Computed values

CF adsorbed on Ru(0001) was studied in RPBE//rev-vdW-DF2 (remark: the same calculation in rev-vdW-DF2 missed its lab check), where its formation energy E_f with respect to gaseous CH4, HF and H2 equals 1.57 eV.

Mo(CH3)F5 on Mo(321) was studied in optB88-vdW//rev-vdW-DF2 (remark: the same calculation in rev-vdW-DF2 missed its lab check; some starts fell apart, so it may be short-lived), where its formation energy relative to Mo(s), CH4(g), HF(g) and H2(g) equals -4.57 eV.

Cl on O's site in amorphous InGaZnO4 of low density (5.24 g/cm³) (at an O site originally bonded to Ga at 1.82 Å, Zn at 1.90 Å, In at 2.11 Å, Fermi level at the conduction band minimum, against ½Cl2 and ½O2) was studied in HSE06 (remark: a learned potential made the glass; not checked against measurements; one site in one model; the ion has left its site, so it's more like an interstitial near a neutral vacancy), where its charged-state formation energy (q = -1) equals 2.10 eV.